Computed values

According to r²SCAN molecular dynamics, the recoil ejection of Cl from the surface of (111)-oriented aluminum with 1.2 × 10¹⁴ chlorine atoms/cm² added to its bare surface (outermost Cl atom with 1 Cl-Al bond to the surface, recoil along the outward surface normal, 0.83 nm² cell, 0 K) (remark: this method missed its lab check on differences between elements' cohesive energies; the fragment may still share charge with the slab where its flight was stopped; from the kinematics of one elastic head-on hit from behind, so not a sputtering threshold) has a minimum He ion energy needed to transfer the threshold recoil energy of 12.6 eV, a minimum Ne ion energy needed to transfer the threshold recoil energy of 4.95 eV, a minimum Ar ion energy needed to transfer the threshold recoil energy of 4.59 eV, a minimum Kr ion energy needed to transfer the threshold recoil energy of 5.48 eV, a minimum Xe ion energy needed to transfer the threshold recoil energy of 6.83 eV and a min. e-beam energy for threshold recoil of 69.2 keV.
According to PBEsol on r²SCAN geometries, one impact of a neutral 75 eV Ar atom on rearranged form of bare β-Si3N4(0001) (incident along the normal, aimed at a point 0.1 Å from the highest Si atom, on a line that passes 0.10 Å from Si 0.6 Å below the top and 1.66 Å from N at the top, slab at 0 K, at the moment of the greatest force on the projectile) (remark: not checked against measurements; one trajectory, not a mean) has a potential energy U, with U = 0 for the slab at rest and the projectile infinitely far away of 36.53 eV.
According to RPBE//rev-vdW-DF2, the reaction MoH2Cp2* → MoH2(Cp)* + (Cp)* on Si-terminated Mo5Si3(110) (remark: the saddle has no imaginary mode on a rigid slab; DFT didn't follow the whole path; the reactant is unbound in this method, so this means little) has an ETS − EIS, with the adsorbed reactant as initial state of 0.28 eV.
According to r2SCAN, an In atom (bonded to 5 O at 2.10 to 2.24 Å) in amorphous indium gallium oxide with an atomic In:Ga ratio of 2:1 (defect-free, melt-quenched sample 8) (remark: such values missed their lab check, which had only other elements; a learned potential made the glass) has a C_Q(¹¹⁵In) of 272 MHz and an EFG asymmetry parameter η of 0.11.
At the optB86b-vdW on r²SCAN geometries level, Ge impurity in C1 Nb1 (space group No. 225) (chemical-potential range limited by precipitation of the pure elements or by vacancies forming spontaneously, without other compounds as competing phases) (remark: the same calculation in r2SCAN missed its lab check; this route is in doubt) shows an equilibrium activation energy Q for diffusion via Nb vacancies in the Nb-rich limit, measured from its lowest-energy site of 7.84 eV, an equilibrium activation energy for diffusion by the C vacancy mechanism, relative to its most stable site (Nb-rich limit) of 3.37 eV, an equilibrium activation energy for diffusion by the Nb vacancy mechanism, relative to its most stable site (C-rich limit) of 7.71 eV and an equilibrium activation energy Q for diffusion via C vacancies in the C-rich limit, measured from its lowest-energy site of 3.75 eV.
At the r²SCAN+rVV10 level, antipolar orthorhombic Pbca ZrO₂ with a cerium cation fraction of 12.5% (epitaxially strained to the (001) plane of the polar phase at +2% biaxial strain, in its own lowest-energy orientation, single Zr₂₈Ce₄O₆₄ SQS) shows an effective number of nearest neighbors of Ce of 6.8, an average length of bonds to Ce of 2.284 Å, an effective number of nearest neighbors of Zr of 6.8, an average length of bonds to Zr of 2.167 Å, an effective number of nearest neighbors of O of 3.4 and an average length of bonds to O of 2.176 Å.
According to ωB97X-D3(BJ), the transition state of the gas-phase protolysis Hf(N(CH3)2)4 + N2H4 → Hf(N(CH3)2)3(NH2NH) + HN(CH3)2 (along the singlet reaction coordinate) has a breaking Hf–N bond length of 2.28 Å, a Mayer bond order of the breaking Hf–N bond of 0.55, a breaking H–N bond length of 1.22 Å, a Mayer bond order of the breaking H–N bond of 0.53, a r_Hf–N (forming bond) of 2.35 Å and a MBO of the forming Hf–N bond of 0.73.
According to PBE0-D3(BJ)//ωB97X-D3(BJ), the reactant complex of the gas-phase oxidative addition Mo(CO)5 + H2S → MoH(SH)(CO)5 (singlet) (remark: not checked against measurements) has an enthalpy minus the summed enthalpies of the isolated reactants, all at 298 K of -101.6 kJ mol⁻¹.
According to r²SCAN on HSE06 geometries, Nb(Ga) in alpha-GaN (charge 0, spin 1, about C3v symmetry, nucleus: N with 3 Ga at 1.93 to 1.94 Å and 1 Nb at 2.07 Å, 2.07 Å from the atom with the most spin, mean of 3 alike) (remark: in a test radical the isotropic part was over 25% off the all-electron value) has an isotropic part of the nitrogen-14 hyperfine tensor of -0.63 MHz and a ¹⁴N dipolar HFCC A_dip (A∥ = A_iso + 2A_dip) of 0.61 MHz.
According to r2SCAN, substitutional rhenium on an zirconium site in a-ZrB₂ (averaged over the different sites) (remark: not checked against measurements; a learned potential made the glass) has a site-substitution energy against elemental bulk Re and Zr of 1.73 eV.
At the rev-vdW-DF2//r²SCAN+rVV10 level, the reaction Fe(CO)5 → Fe(CO)4* + CO (neutral ligand's displacement) on hydroxylated α-Al2O3(0001), with 15.3 bridging OH per nm² (1.37 nm² cell) (remark: not checked against measurements) shows an adsorption energy of the reactant before it reacts (negative values mean binding) of -0.47 eV, a reaction energy with both reactants and products at infinite separation of 0.76 eV, an energy change from separated reactants to products still adsorbed on the surface of 0.55 eV and an E_des of the gaseous product of 0.21 eV.
According to rev-vdW-DF2, the reaction Cu(P(CH3)3)Cp(g) + 1/3 (CH3)2NNH2(g) → Cu(s) + CpH(g) + P(CH3)3(g) + 1/3 CH3NCH2(g) + 1/6 N2(g) (remark: this method missed its lab check, putting depositions too far uphill) has an electronic reaction energy ΔEr of -0.17 eV, a Gibbs reaction energy at 200 °C, all gases at 1 bar each of -1.05 eV, a Gibbs reaction energy at 300 °C, all gases at 1 bar each of -1.21 eV and a Gibbs reaction energy at 400 °C, all gases at 1 bar each of -1.36 eV.
At the PBEsol level, the band of the C-C stretch of CH3 bonded to C (mixed with the rock of CH3 bonded to C; the 2nd highest in wavenumber of 4 such; one mode per cell) at the reacting site before the step O-SiH2(NHtBu)* + H2O → O-SiH2(OH)* + tBuNH2 (earlier: SiH2(NHtBu)2 binds at O-H and loses NHtBu as tBuNH2) on amorphous InGaZnO₄ surface model (OH coverage = 6.9 nm⁻²) (simulation cell of 1.2 nm²) (remark: not checked against measurements; one small patch, and a learned potential made the glass) shows an IR intensity per cell with the field normal to the surface of 2.4 km/mol.
According to rev-vdW-DF2//r²SCAN+rVV10, the reaction Pd* + 2 Cl* + 2 Hacac(g) → Pd vacancy + Pd(acac)2(g) + 2 HCl(g) at a top Pd atom (originally bonded to 4 Cl) on α-PdCl₂(110) (cell area 1.55 nm²) (remark: r2SCAN+rVV10 missed its lab check on which materials etch) has an energy change of the overall reaction per etched atom of 3.31 eV.
According to RPBE//r²SCAN+rVV10, the reaction Ni(NMe2)* + F* + Ga(NMe2)3(g) → Ni(NMe2)2* + GaF(NMe2)2(g) at a top Ni atom (originally bonded to 5 F) on NiF₂(110) surface (cell area 1.20 nm²) (remark: not checked against measurements; its electronic state is in doubt) has an energy of reaction for ligand uptake of 0.39 eV.
At the LDA on r²SCAN+rVV10 geometries level, a shorted capacitor of wurtzite Al0.67Sc0.33N (0001) between Ti-ended TiN(111) electrodes (8 cation planes thick, ordered alloy with zigzag chains of the rarer cation, rock-salt TiN strained to fit the film, abrupt single-domain model, with Mo in place of the metal of the electrode's first plane at its top interface, polarized away from the top interface) (remark: not checked against measurements; the electrode is strained by up to 5.6%; an electrode reconstructed) shows a shift in the top-interface electron SBH from the unmodified interface's of 0.10 eV.
According to r2SCAN, the recoil ejection of MoF from the surface of (100)-oriented molybdenum with 7.6 × 10¹⁴ fluorine atoms/cm² added to its bare surface (kick along the outward normal to the group MoF as a whole with ligands that it shared with its neighbours, which has 8 Mo-Mo and 1 F-Mo bonds to the surface and whose Mo lies 1.60 Å below the highest atom, 0.79 nm² cell at 0 K) has a mean molybdenum-molybdenum bond length to the surface before the kick of 2.88 Å, a F–Mo distance (bond to the surface, before recoil) of 2.18 Å, a r(Mo–F) within the group, before the kick of 2.07 Å, a Q_Bader(group) before recoil of -0.37 e, a Bader charge on the kicked Mo atom before the kick of 0.30 e and a pre-recoil average Bader net charge of the molybdenum atoms bonded to it of 0.19 e.
According to dielectric-dependent r²SCAN hybrid on r²SCAN geometries, chromium replacing silicon at the carbon core of the Lomer edge dislocation in C1 Si1 (space group No. 216) (Burgers vector 1/2⟨110⟩, line along ⟨110⟩, glide plane (001), core structure: 5/7 ring, one defect per 12.3 Å of line) (remark: the same calculation in r2SCAN missed its lab check in Si; the crystal between the cell's cores is strongly sheared) has a binding energy to the dislocation in charge state 0 (positive = attractive) of 0.73 eV.
At the LAK with a full core hole on r²SCAN geometries level, an O atom (neighbours Ga at 1.80 Å (which has 4 O), Zn at 2.03 Å (4 O), Zn at 2.06 Å (5 O), Zn at 2.14 Å (4 O)) in amorphous gallium zinc oxide with an atomic Ga:Zn ratio of 2:1 (pristine structure from quench run 2, 1 eV line broadening, absolute energy scale set by the measured peak of ZnO) (remark: not checked against measurements; a learned potential made the glass) shows an oxygen K-edge photoabsorption cross section at peak 1 of 3 of 0.97 Mb, a σ_abs at O K-edge peak 2 of 3 of 0.92 Mb and an oxygen K-edge X-ray absorption cross section at peak 3 of 3 of 0.39 Mb.
At the harmonic transition-state theory on rev-vdW-DF2 level, the reaction Ru(CH2CHCH2)2(cod)* → Ru(CH2CHCH2)(CH2CHCH)(cod)* + H* on Ru(0001) precovered with 1.9 CH2CHCH2 per nm² (1.59 nm² cell, cod: 1,5-cyclooctadiene) (remark: this method missed its lab check on clean surfaces' barriers; any barrier to entering the layer is left out; may be too fast, as any rise to the separated fragments isn't counted) shows a log10(reaction probability per collision from the gas) at 300 °C, site blocking by the layer ignored of 0.0.
According to r²SCAN+rVV10//rev-vdW-DF2, the reaction cyclo[CH2CH2CH2CHCHCH]* → chd* + H* on Mo/Si-terminated tetragonal MoSi2(110) (chd: 1,3-cyclohexadiene) (remark: not checked against measurements) has a surface reaction energy ΔE, each adsorbate in its own cell of -0.05 eV.
According to r2SCAN, anatase TiO₂ (I41/amd) doped with Sb on 1.56% of the Ti sites (4.6×10²⁰ cm⁻³) (periodically doped with neutral impurities, r2SCAN cell parameters from before doping) (remark: the same calculation in HSE06 missed its lab check) has a [m_opt(SOC) − m_opt(no SOC)]/m_opt(no SOC) for the rigid-band pristine host with the same number of electrons of 0.0 %.
According to HISS, O-vacancy defect near the interface between HfO₂ and GaN(0001) (2.5 Å into the amorphous HfO2 from interface 1, the Ga face, (0001), of GaN against HfO2, total charge +1, reaction: H in the O vacancy → the vacancy + H on a nearby anion) (remark: one path at one site in one model; not checked against measurements) has an activation energy of the forward reaction of 2.67 eV, a reverse barrier of 0.10 eV and a ΔE = E_final − E_initial of 2.57 eV.
According to r²SCAN ΔSCF on r²SCAN+rVV10 geometries, an N atom (bonded to 2 H and N; accepting an H bond from N, donating an H bond to O) of intact adsorbed N2H4 on aminated monoclinic HfO2(001), with 3.8 bridging NH2 and 3.8 bridging OH per nm² (coverage 0.95 per nm²) (remark: its lab check passed, but had no case like this; the surface is metastable, as it has a lower form) has an EB(N 1s) (adsorbate-free surface E_vac = 0, calibrated to one experimental line) of 405.01 eV.